First-principles data

PdAlSi (F-43m) by r2SCAN, from the optical spectrum -> plasma frequency of the conduction electrons 7.45 eV
Sn12AgPd11Mg9Li15 (P3m1) by r2SCAN+rVV10, from the optical spectrum -> plasma frequency of the conduction electrons 5.88 eV
Cu5Y2Ca3O10 (P4/mmm), wavelength: 633, thickness: 10 by r2SCAN, from the optical spectrum -> plasma frequency of the conduction electrons 3.66 eV
IrLa4O7 (C2/m) by r2SCAN, from the optical spectrum -> plasma frequency of the conduction electrons 2.04 eV
ZnCu3S3Cl (R3m) by r2SCAN, from the optical spectrum -> plasma frequency of the conduction electrons 3.21 eV
ScSiS (P3m1), wavelength: 633, thickness: 10 by PBEsol, from the optical spectrum -> plasma frequency of the conduction electrons 2.46 eV
K12WO6 (Im-3m) by r2SCAN, from the optical spectrum -> plasma frequency of the conduction electrons 1.39 eV
WSn2Se2 (P63/mmc) by r2SCAN, from the optical spectrum -> plasma frequency of the conduction electrons 5.01 eV
Sr4Ni3H12 (Im-3m) by r2SCAN, from the optical spectrum -> plasma frequency of the conduction electrons 3.17 eV
SrBa2C6F5 (P-6m2) by r2SCAN, from the optical spectrum -> plasma frequency of the conduction electrons 3.34 eV
Al2Hg9Ge4F24 (P-1), wavelength: 633, thickness: 10 by r2SCAN+D4, from the optical spectrum -> plasma frequency of the conduction electrons 3.60 eV
L10 CuNi by r2SCAN, from the optical spectrum -> plasma frequency of the conduction electrons 6.39 eV
Mg2TiWN4 (I-4m2) by r2SCAN, from the optical spectrum -> plasma frequency of the conduction electrons 4.82 eV
Be12SiB6 (Pmm2) by r2SCAN, from the optical spectrum -> plasma frequency of the conduction electrons 4.57 eV
GaCu3S4 (P2221) by r2SCAN, from the optical spectrum -> plasma frequency of the conduction electrons 2.69 eV
TaBa2O4 (I4/mmm) by r2SCAN, from the optical spectrum -> plasma frequency of the conduction electrons 3.40 eV